Computed values

When Au₆Mn [P4/mmm, tetragonal] is calculated with r2SCAN meta-GGA, the bare plasma frequency ωpl is 4.86 eV, the Fermi velocity vF (rms) is 7.38 ×10⁵ m/s, the ρλ is 16.9 ×10⁻¹⁶ Ω m², the minimum unscreened plasma frequency is 4.63 eV, the maximum plasma frequency is 5.30 eV and the resistivity × MFP along the best axis is 14.6 ×10⁻¹⁶ Ω m².
We ran r2SCAN meta-GGA on SnNbRu₂ [I4/mmm, tetragonal] and found that its bare plasma frequency ωpl is 4.01 eV, its Fermi velocity vF (rms) is 4.87 ×10⁵ m/s, its ρλ is 15.1 ×10⁻¹⁶ Ω m², its minimum unscreened plasma frequency is 2.08 eV, its maximum plasma frequency is 6.28 eV and its resistivity × MFP along the best axis is 6.14 ×10⁻¹⁶ Ω m².
When Sn₂PtTi₈ [C2/m, monoclinic] is calculated with r2SCAN meta-GGA, the bare plasma frequency ωpl is 1.72 eV, the Fermi velocity vF (rms) is 1.50 ×10⁵ m/s, the ρλ is 27.5 ×10⁻¹⁶ Ω m², the minimum unscreened plasma frequency is 1.62 eV, the maximum plasma frequency is 1.83 eV and the resistivity × MFP along the best axis is 26.0 ×10⁻¹⁶ Ω m².
When Ti2ZnC [P63/mmc] is calculated with r2SCAN meta-GGA, the bare plasma frequency ωpl is 4.23 eV, the Fermi velocity vF (rms) is 4.35 ×10⁵ m/s, the ρλ is 12.6 ×10⁻¹⁶ Ω m², the minimum unscreened plasma frequency is 2.18 eV, the maximum plasma frequency is 4.95 eV and the resistivity × MFP along the best axis is 9.32 ×10⁻¹⁶ Ω m².
When AuCu₄Pt [Immm, orthorhombic] is calculated with r2SCAN meta-GGA, the bare plasma frequency ωpl is 6.05 eV, the Fermi velocity vF (rms) is 7.41 ×10⁵ m/s, the ρλ is 10.4 ×10⁻¹⁶ Ω m², the minimum unscreened plasma frequency is 5.73 eV, the maximum plasma frequency is 6.58 eV and the resistivity × MFP along the best axis is 8.08 ×10⁻¹⁶ Ω m².
We ran r2SCAN meta-GGA on Sn₂InPt₂PdCe₃ [Amm2, orthorhombic] and found that its bare plasma frequency ωpl is 1.79 eV, its Fermi velocity vF (rms) is 2.06 ×10⁵ m/s, its ρλ is 38.4 ×10⁻¹⁶ Ω m², its minimum unscreened plasma frequency is 1.23 eV, its maximum plasma frequency is 2.44 eV and its resistivity × MFP along the best axis is 22.8 ×10⁻¹⁶ Ω m².
When BaAu10Bi [Pmmm] is calculated with r2SCAN meta-GGA, the bare plasma frequency ωpl is 3.86 eV, the Fermi velocity vF (rms) is 6.23 ×10⁵ m/s, the ρλ is 22.1 ×10⁻¹⁶ Ω m², the minimum unscreened plasma frequency is 3.39 eV, the maximum plasma frequency is 4.65 eV and the resistivity × MFP along the best axis is 16.0 ×10⁻¹⁶ Ω m².
When Mg₅Si₃ [I4/mcm, tetragonal] is calculated with r2SCAN meta-GGA, the bare plasma frequency ωpl is 3.28 eV, the Fermi velocity vF (rms) is 5.28 ×10⁵ m/s, the ρλ is 26.0 ×10⁻¹⁶ Ω m², the minimum unscreened plasma frequency is 2.39 eV, the maximum plasma frequency is 3.65 eV and the resistivity × MFP along the best axis is 21.6 ×10⁻¹⁶ Ω m².